| Crystal | Symmetry | Case | Method | Remark | E(ε) − E(0) [meV/atom] |
|---|---|---|---|---|---|
| LiZrNbAg | Pmm2 | -1% biaxial strain in the (100) plane | DFT (PBE) | doubtful | 1.717 |